GGA-PBEsol gives a (100)-oriented surface of LiRuO$_{3}$ in Pnma, orthorhombic (film thickness 10.3 Å) a surface formation energy of 1.15 J m-2. HSE predicts that a (11$\bar{2}$0)-oriented surface of Ti$_{4}$SiC$_{2}$Sb in P$\bar{6}$m2, hexagonal (film thickness 4.7 Å) (remark: doubtful: it includes the strain energy of another functional's geometry) has a surface formation energy of 2.08 J m-2.